Calculated properties

ordered Sn0.125Si0.875 (space group #156), P atom occupying a Si lattice site (site 1 of 7), substituted fraction x = 1/28; WC (remark: doubtful: it includes the strain energy of another functional's geometry); energy of substitution: 0.1 eV
CrTiN2 (chromium titanium nitride) (space group #123), Co atom occupying a Cr lattice site, substituted fraction x = 1/8; PBEsol; energy of substitution: 1.4 eV
Si4GeC3 (space group #215), As atom occupying a Ge lattice site, substituted fraction x = 1/4; PET-OMat-S (machine-learned potential); energy of substitution: -0.8 eV
ordered ZnSe0.5Te0.5 (space group #3), S atom occupying a Te lattice site (site 1 of 2), substituted fraction x = 1/6; PBE (remark: doubtful: it includes the strain energy of another functional's geometry); energy of substitution: -0.4 eV